silicon (space group P21/m), (010) face, H-terminated 11.5 Å slab | DFT-PBEsol | E_vac − E_CBM 3.45 eV